DFT results

According to PET-MAD-S 1.6+D3(BJ) (machine-learned potential), trigonal zinc silicon nitride (space group P3m1, trigonal) has a V/N of 10.3 Å³/atom.